Simulation summary

hydroxylated monoclinic HfO2(001), with 7.6 bridging OH per nm², surface O atom (bonded to 2 Hf, and to Al of the adsorbate; 0.6 Å below the adsorbate-free surface's top heavy atom) beside the adsorbed product of the step O-H* + AlMe2Cl → O-AlMeCl* + CH4, coverage 0.95 per nm²
functional: r²SCAN on r²SCAN+rVV10 geometries
remark: the product may have lower forms
ground-state partial charge on O from Bader analysis: -1.45 e
Bader charge on core-ionised O, counting the hole's positive charge: -0.85 e